Simulation summary

WC run on rhombohedral titanium gallium carbide Ti2GaC [R3m] finished: formation energy per atom = -0.8 eV per atom